First-principles data

Task: estimate the HSE06 result for H in an interstitial position in cubic boron nitride (space group F4̄3m, No. 216) (M_tot = 0 μ_B at q = +1, M_tot = 1 μ_B at q = 0) (remark: such values missed their lab check).
Answer: spectral width of the emission at T = 0 K (e⁻ capture, initial q = +1) 0.66 eV and PL band width W(0 K) for hole capture by the 0 state 0.58 eV

Q: What does r²SCAN on PBEsol geometries give for amorphous Co50W50 (melt-quenched, begun with parallel moments) (remark: this functional tends to overestimate metals' moments; a learned potential made the glass)?
A: The electronic DOS N(εF) per atom is 0.85 states/(eV atom).

Task: estimate the PBEsol result for Pca2₁ Hf₀.₅Zr₀.₅O₂ with 6.25% Eu on cation sites, compensated by vacancies on 1.56% of O sites (fully relaxed, one Hf₁₅Zr₁₅Eu₂O₆₃ SQS, uniform switching through the tetragonal P4_2/nmc structure) (remark: not checked against measurements; the tetragonal structure is distorted).
Answer: barrier height for polarization switching 48.2 meV per formula unit, end-point energy difference of the switching path (final minus initial) at fixed dopant arrangement 21.7 meV per formula unit and c-axis spontaneous polarization, half the polarization change on switching 49.1 μC/cm2

Task: estimate the r²SCAN+rVV10 result for a vacuum-separated ZrO₂ (010) slab containing 6 cation planes and constructed from the non-centrosymmetric orthorhombic structure (space group Pca2_1) (polar c axis, coverage of 2 H₂O per 27 Å² on each face) (remark: this method missed its lab check; the bare film is only metastable).
Answer: mean H₂O uptake energy per molecule, relative to the adsorbate-free film (negative if downhill) -1.856 eV

Task: estimate the PBEsol ΔSCF on r²SCAN+rVV10 geometries result for a Nb atom (bonded to 5 O, and to O of the surface) of intact adsorbed Nb(OEt)5 on hydroxyl-terminated α-Al₂O₃(0001) at a bridging OH coverage of 15.3 nm⁻² (adsorption density 0.73 nm⁻²) (remark: its lab check passed, but had no case like this; its calibration, in a metal, may not carry over; less sure, as electrons probably drifted into a level that the hole pulls down; less sure for a transition metal in a compound).
Answer: BE(Nb 3d5/2) relative to E_vac of the surface prior to adsorption (single-line experimental calibration) 210.89 eV

Task: estimate the r²SCAN ΔSCF result for a pair made of an In dopant on a Hf site and Li in an interstitial position in m-hafnium(IV) oxide (charge 0, atom: In with 7 O at 2.14 to 2.44 Å and 1 Li at 2.36 Å, part of the defect) (remark: such values missed their lab check, which had only other elements).
Answer: In 3d core-level binding energy shift relative to substitutional In on the Hf site in charge state -1 0.33 eV, In 3d initial-state CLS vs. In_Hf (q = -1) 0.39 eV and core-hole screening contribution to the In 3d binding-energy shift with respect to substitutional In_Hf with charge -1 -0.06 eV

Task: estimate the r²SCAN result for interstitial H in amorphous In-Al-Zn-O with an In:Al:Zn atomic ratio of 3:1:2 (model 1 (154 atoms/cell)) (remark: a learned potential made the glass; the activation energy is too high, to judge by measurements on In-Ga-Zn oxides).
Answer: minimax barrier for long-range diffusion starting at the lowest-energy site, charge state +1 1.28 eV

Task: estimate the r²SCAN result for an ordered alloy with C on 1 of 8 Al sites in aluminium nitride (space group P6₃mc, No. 186) (wurtzite-derived Al₇CN₈ supercell, neutral, Cm, under (101̄0)[1̄21̄0] shear, other stress components fully relaxed) (remark: the cell distorts with no load, and only one orientation of that was followed).
Answer: true shear stress at a shear strain of 19% 14.2 GPa, true shear stress at a shear strain of 21% 13.8 GPa and true shear stress at a shear strain of 24.5% 3.95 GPa

Task: estimate the PBEsol result for the band of the symmetric C-H stretch of CH3 bonded to Al (2 modes per cell) at the reacting site after the step O-H* + AlMe3 → O-AlMe2* + CH4 on amorphous InGaZnO4 with 6.9 OH per nm² (1.2 nm² cell) (remark: such values missed their lab check in r2SCAN+rVV10; one small patch, and a learned potential made the glass; the product may have lower forms).
Answer: intensity-weighted band centre (harmonic) 2914 cm^-1

Q: What does r²SCAN give for a Zn atom (bonded to 4 O; 3.11 Å from the defect) at an O vacancy (charge +2; the missing O was bonded to 1 Ga and 2 Zn; nearest metals Zn at 2.3 Å, Zn at 2.6 Å, Ga at 2.9 Å, Zn at 3.1 Å and Zn at 3.1 Å) in amorphous Ga-Zn oxide (Ga:Zn = 1:2) (remark: not checked against measurements; a learned potential made the glass; without the cell's charged background, about 0.2 eV higher per unit of positive charge; with the core hole its sign may differ)?
A: The initial-state ΔBE(Zn 1s) vs. the Zn mean in the defect-free film is -0.18 eV and the Zn 1s binding energy shift in the initial-state approximation, relative to the same atom without the defect is -0.04 eV.

Task: estimate the ωB97M-V//ωB97X-D3(BJ) result for the gas-phase oxidative addition Pt(CH3)2(cod) + N2H4 → Pt(CH3)2(NH2)2(cod) (cod: 1,5-cyclooctadiene) (remark: this method missed its lab check on activation energies; spin-contaminated).
Answer: ΔH‡ (298 K, singlet path, vs. separated reactants) 270.5 kJ/mol

Q: What does r²SCAN on HSE06 geometries give for a pair made of substitutional Ga and substitutional N in alpha-germanium (at the measured lattice, charge -1, spin 1/2, about C3v symmetry, nucleus: N with 3 Ge at 2.08 Å and 1 Ga at 2.14 Å, part of the defect, 2.08 Å from the atom with the most spin) (remark: the cell is far too small for this state; sensitive to the k-mesh)?
A: The ¹⁴N nuclear quadrupole coupling constant is -1.29 MHz and the atomic spin population (Voronoi partitioning) is 0.068 electrons.

Task: estimate the r²SCAN + Kubo-Greenwood on PBEsol geometries result for antisite disorder in orthorhombic titanium monosilicide (space group Pnma, No. 62) (S = 0.50 on a scale from 0 (random) to 1 (ordered), ferromagnetic start, static atoms, directional average, majority and minority spin currents in parallel) (remark: not checked against measurements; spin mixing could raise it; the lattice partly rebuilt itself on relaxing; a cell changed shape, which a film might not allow; this functional tends to overestimate metals' moments; relaxed without spin).
Answer: residual resistivity ρ0 194 μΩ cm

Q: What does HSE06 give for near-interface Zn_Hf in an a-HfO₂/a-InGa₃Zn₂O₈ stack (z = 5.6 Å into a-HfO₂ (z = 0 at interface 2), bonding neighbors: 7 O) (remark: one site in one model; includes a wider rearrangement of the stack; involves a charge at which the stack's own anions bond to each other; not converged with the cell's size; this method missed its lab check)?
A: The effective correlation energy U for defect charge q = +1 is -0.76 eV, the effective correlation energy U for defect charge q = 0 is 1.04 eV and the effective correlation energy U for defect charge q = -1 is -0.43 eV.

Task: estimate the RPBE on rescaled r²SCAN geometries result for a free-standing 3.11 nm thick (111) film of Ir (space group Fm-3m) (14 atomic layers, with 7.8 F atoms/nm² adsorbed in an ordered layer on the top face, 300 K, current along [1-21]) (remark: not checked against measurements).
Answer: ballistic conductance per unit width at E − EF = -0.2 eV 60.2 G₀/nm, ballistic conductance per unit width at E − EF = -0.1 eV 60.1 G₀/nm, ballistic conductance per unit width at E − EF = +0.1 eV 60.1 G₀/nm and ballistic conductance per unit width at E − EF = +0.2 eV 60.2 G₀/nm

Task: estimate the r²SCAN result for a pair made of a Ti dopant on a Si site and a vacant N site in beta-trisilicon tetranitride (3-fold Si-coordinated N site, mean distance 1.74 Å, total magnetic moment 0 μB for q = -1 and 1 μB for q = -2, metastable configuration for q = -1) (remark: such barriers missed their lab check, and real ones can be far lower).
Answer: ΔEb for electron capture, q = -1 (classical, from potential energy curves along the configuration coordinate) 0.61 eV and activation barrier for capture of an electron at charge -1, Marcus model 0.55 eV

Task: estimate the r²SCAN result for N trapped at a vacancy of C in TiC (space group Fm-3m) (N next to 6 Ti) (remark: not checked against measurements; the lowest interstitial has a host atom off its site, which may take a high barrier to reach; in the undisturbed crystal it would dissolve less, bind to vacancies much more strongly and perhaps move faster).
Answer: interstitial N–vacancy binding energy without zero-point correction (positive = attractive) 4.20 eV and interstitial N–vacancy binding energy including zero-point energy (positive = attractive) 4.21 eV

Q: What does RPBE//rev-vdW-DF2 give for the reaction Co(tmeda)Cl2* → Co(CH3N(CH3)CH2CHN(CH3)CH3)Cl2* + H* on Si-terminated CoSi2(111) precovered with 6.1 Co per nm² (1.49 nm² cell, tmeda: tetramethylethylenediamine) (remark: the barrier may be too high, as the path starts above the reactants' lowest state; the clean surface was searched harder than the layer; the clean surface's value is doubtful)?
A: The difference in gas-referenced transition-state energy between the covered and clean surfaces (covered − clean) is 0.47 eV.

Task: estimate the r²SCAN with HSE06 band edges + a polaron self-interaction correction result for a Na dopant on a Be site in alpha-beryllium monoxide (remark: the host's gap may be too narrow; this method missed its lab check).
Answer: (-1/0) charge transition level above the VBM 2.21 eV and (-1/0) charge transition level below the CBM 7.35 eV

Q: What does r²SCAN give for InGaZnO4 (R3m) with Tl on 11.1% of the Zn sites (1.4×10²¹ cm⁻³) (crystal with Ga and Zn in separate layers, periodic array of neutral dopants, at the undoped r2SCAN lattice, no spin-orbit coupling) (remark: not checked against measurements)?
A: The EF − EC (rigid-band approximation, undoped host at the same electron concentration) is 1.338 eV and the N(EF) of the undoped host with rigid bands filled to the same electron concentration is 2.1e+21 per eV per cm³.

Task: estimate the r²SCAN on HSE06 geometries result for a pair made of a Hf dopant on a La site and H in an interstitial position in hexagonal lanthanum sesquioxide (space group P3̄m1, No. 164) (charge -1, spin 1/2, about Cs symmetry, nucleus: Hf with 5 O at 2.05 to 2.12 Å and 1 H at 2.10 Å, part of the defect, 4.13 Å from the atom with the most spin) (remark: a lower, rearranged state exists; the cell is far too small for this state).
Answer: atomic spin population (Voronoi partitioning) 0.003 electrons

Q: What does r²SCAN+rVV10 give for the ligand transfer F* + AlCl(CH3)2 → CH3* + AlFCl(CH3), which hands CH3 to a top Sc atom (originally bonded to 5 F; already with 1 CH3 in place of as many F) on fivefold-coordinated site on ScF₃(100) (surface area of 1.62 nm² per cell) (remark: not checked against measurements; other bonds change too; the product has a lower form)?
A: The ΔE_rxn (separated reactants → separated products) is 1.80 eV and the product desorption energy is 2.30 eV.

Q: What does HSE06 ΔSCF on r²SCAN+rVV10 geometries give for a Si atom (in C2H6ClSi; bonded to 2 C and Cl, and to C of the surface) of reacted SiMe3Cl (split into C2H6ClSi (on C) and CH3 (on C)) on hydrogen-free diamond(100) (2×1) symmetric-dimer surface (adsorption density 0.99 nm⁻²) (remark: its lab check passed, but had no case like this; other products may be lower)?
A: The BE(Si 2p3/2) relative to E_vac of the surface prior to adsorption (single-line experimental calibration) is 106.71 eV.

Q: What does r²SCAN give for magnesium-doped c-BN (F-43m) (Mg on 6.25% of B sites, 5.3×10²¹ Mg atoms per cm³) (neutral dopants in a periodic supercell, undoped r2SCAN lattice parameters, without SOC) (remark: not checked against measurements)?
A: The shift caused by doping in the lowest of the levels split from the top of the valence band is -0.999 eV, the weight of the lowest split VBM level in the spectral function is 20 %, the Ev(doped) − Ev(undoped) for the second-lowest sublevel of the split edge is 0.334 eV and the spectral weight of the second-lowest VBM-derived level is 74 %.

Task: estimate the HSE06 result for a pair made of a N dopant on an O site and a N dopant on an O site in rocksalt magnesium monoxide (charge -1, spin 1/2, about D2h symmetry, nucleus: O with 6 Mg at 2.10 to 2.13 Å, 3.01 Å from the atom with the most spin, mean of 2 alike).
Answer: a_iso(¹⁷O) -6.63 MHz, anisotropic ¹⁷O hyperfine coupling constant b (A∥ = a + 2b) -3.37 MHz, e²qQ/h for ¹⁷O -0.21 MHz, EFG asymmetry parameter η 0.06, atomic spin population (Voronoi partitioning) 0.019 electrons and PAW-sphere s spin population of the atom 0.001 electrons

Task: estimate the HSE06 on r²SCAN geometries result for an In atom (bonded to 5 O; to 6 O without the defect; 2.45 Å from the defect) at an O vacancy (charge 0; the missing O was bonded to 3 In; nearest metals In at 1.8 Å, In at 1.9 Å, In at 2.4 Å, Zn at 3.0 Å and In at 3.8 Å) in amorphous In-Zn oxide (In:Zn = 5:1) (remark: such values missed their lab check, which had only other elements; a learned potential made the glass; the sign means little, as η is near 1).
Answer: ¹¹⁵In NQCC (C_Q) -258 MHz

Q: What does HSE06 on r²SCAN geometries give for an O atom (bonded to 2 Ga and 1 Zn at 1.85 to 1.88 Å) (the higher in coupling of 2 such) in amorphous Ga-Zn oxide (Ga:Zn = 2:1) (defect-free, quenched sample 8) (remark: such values missed their lab check; a learned potential made the glass)?
A: The ¹⁷O C_Q is 5.66 MHz.

Task: estimate the r²SCAN+rVV10 result for the etch step (*Si)2SnF2 → the surface without it + SnF2(g) (SnF2 leaving; once the site has reacted with 1 F2; Sn in place of the reacting Si atom) on Si(100)-(2×1):F with one F per dimer atom (simulation cell of 1.18 nm²) (remark: its k-points omit Γ, so the gap may be too wide).
Answer: position of the slab's highest filled level prior to reaction, with the vacuum level set to zero -6.92 eV, E_LUMO (slab, before reaction, vs. vacuum) -5.52 eV, highest occupied energy level of the slab relative to vacuum after the reaction step and removal of any gaseous product -6.70 eV and slab LUMO energy vs. vacuum after reaction, with any gas-phase product removed -5.78 eV

Q: What does optB88-vdW on rev-vdW-DF2 geometries give for an ordered monolayer of the phosphonic acid C11H23O3P (R-PO(OH)2 → RPO3H* + ½ H2, R = undec-10-enyl) on clean (100) facet of TiN (molecules packed at 3.74 per nm², 1 to a cell) (remark: not checked against measurements)?
A: The grafting energy per molecule from the vapour onto the ungrafted surface (favourable when negative) is -4.44 eV.

Task: estimate the HSE06 result for interstitial N (Nᵢ) diffusion in tetragonal zirconium(IV) silicate (space group I4₁/amd, No. 141) (path: the lowest for long-range travel, charge +3) (remark: not checked against measurements).
Answer: migration barrier 2.66 eV, volume of migration, defined as +∂Em/∂p 2.2 Å3, rate of change of the diffusion barrier with equibiaxial tensile strain in the (001) plane 16 meV/%, smallest signed change in migration barrier per unit tensile strain over all orientations, uniaxial stress along [100] -25 meV/% and highest change in migration barrier per unit tensile strain over all orientations, uniaxial stress along [100] 40 meV/%

Q: What does r²SCAN give for Cd on Ga's site next to interstitial F in wurtzite GaN (space group P63mc) (charge -1, C1 but nearly Cs symmetry, local vibrational mode: the 4th highest of 8, mostly of atoms other than the defect's F, in a phonon gap)?
A: The normalized kinetic energy distribution (KED) weight in the mode for a neighboring N atom 2.42 Å away from the defect's F is 0.71, the squared amplitude of the normalized mass-weighted eigenvector on a Ga atom 1.99 Å from the defect F is 0.04 and the squared amplitude of the normalized mass-weighted eigenvector on a Ga atom 2.05 Å from the defect F is 0.03.

Q: What does HSE06 give for an O vacancy near the interface of monoclinic HfO2(001) on amorphous SiO2 (0.6 Å into the amorphous SiO2 from interface 2, total charge +1, reaction: H in the O vacancy → the vacancy + H on a nearby anion) (remark: one path at one site in one model; not checked against measurements)?
A: The ΔE‡ (forward) is 2.57 eV.